{"formula": "Ca2HfMnBi4", "sg": "P-4m2", "xc": "SevenNet-0 (machine-learned potential)", "isotropic shear modulus μ (Hill approximation) [GPa]": 12.65, "polycrystalline Young's modulus (Hill) [GPa]": 34.59, "second-order elastic constant C11 [GPa]": 62.07, "second-order elastic constant C12 [GPa]": 47.66, "second-order elastic constant C13 [GPa]": 33.14, "second-order elastic constant C33 [GPa]": 49.06}
{"formula": "Sr2HfTiO6", "sg": "Pmm2", "case": "+1.5% uniaxial strain along [100]", "xc": "DFT (PBEsol)", "conduction-band effective mass [m_e]": 1.31}